Simulation summary

low-density amorphous InGaZnO4 (5.24 g/cm³), O atom (bonded to 3 In; 3.19 Å from the defect) at an O vacancy holding one H (charge +1; as H on metal; the missing O was bonded to 1 In, 1 Ga and 1 Zn; nearest metals Zn at 1.9 Å, In at 2.2 Å, Zn at 2.7 Å, Ga at 2.9 Å and In at 3.2 Å) | LAK on r2SCAN geometries (remark: such values missed their lab check; a learned potential made the glass) | quadrupole coupling C_Q of ¹⁷O -4.41 MHz